DFT results

| formula | symmetry | system | theory | cell parameter a [Å] | c [Å] | volumetric mass density [g/cc] | nearest-neighbor distance averaged over all atoms [Å] | mean Ga-site bond distance (CN = 4) [Å] |
|---|---|---|---|---|---|---|---|---|
| GaAlN2 | R3m | at 1.5 GPa | PBEsol | 3.130 | 15.33 | 4.777 | 1.900 | 1.936 |